Computed values

Task: estimate the mBEEF result for a Bi_Nb center (4-fold site) in Nb5Si3 in #69 (1/20 substitution).
Answer: mean density of states in a window of roughly ±0.4 eV centred on EF 0.477 states/eV per atom

Task: estimate the SG4 result for a Mg_In center in Ga2InLa4 in #166 (1/4 substitution).
Answer: mean density of states in a window of roughly ±0.4 eV centred on EF 0.973 states/eV per atom

Q: What does HSE06 hybrid DFT give for Nb8Mn in I4/mmm?
A: The mean density of states in a window of roughly ±0.4 eV centred on EF is 0.950 states/eV per atom.

Q: What does r2SCAN+D3(BJ) give for Pd5Cu3 in Cmmm?
A: The mean density of states in a window of roughly ±0.4 eV centred on EF is 0.819 states/eV per atom.

Task: estimate the DFT (PBEsol) result for a neutral Ta_Hf center (site 2 of 2) in Ta4Hf3C7 in #12 (42-atom simulation cell).
Answer: mean density of states in a window of roughly ±0.4 eV centred on EF 0.256 states/eV per atom

Task: estimate the r2SCAN meta-GGA result for L12-ordered Pt3Co.
Answer: mean density of states in a window of roughly ±0.4 eV centred on EF 0.784 states/eV per atom, spin polarisation near the Fermi level -20.26 % and largest local spin magnetic moment μ_spin 2.219 μ_B
Experimentally, it has an ordered moment of 1.64 μB (Cu3Au type, for Co, atomically ordered).

Q: What does DFT (PBEsol) give for an Y_Zr center (next to 4 Al, 4 Pd and 4 Zr) in AlPd2Zr3 in #123 (1/12 substitution)?
A: The mean density of states in a window of roughly ±0.4 eV centred on EF is 0.889 states/eV per atom.

Task: estimate the MS-PBEl result for Cr5V3 in #123.
Answer: mean density of states in a window of roughly ±0.4 eV centred on EF 0.712 states/eV per atom

Q: What does rSCAN give for a Ti_V center (site 1 of 2) in Rh5MoV4 in #123 (25% Ti-doped)?
A: The mean density of states in a window of roughly ±0.4 eV centred on EF is 0.977 states/eV per atom.

Q: What does HSE12 give for Cr substituting for Nb in TiNb2Mo3 in P4/mmm (1 in 8)?
A: The mean density of states in a window of roughly ±0.4 eV centred on EF is 0.809 states/eV per atom.

Task: estimate the DFT (PBEsol) result for a neutral Pt_Ir center (4-fold site) in Ga4PtIr3Sr2 in #115 (30-atom simulation cell).
Answer: mean density of states in a window of roughly ±0.4 eV centred on EF 0.397 states/eV per atom

Task: estimate the r2SCAN+SOC result for an Al_Ge center (site 1 of 3) in RhNi3La2Ge4 in #21 (1/12 substitution).
Answer: mean density of states in a window of roughly ±0.4 eV centred on EF 0.580 states/eV per atom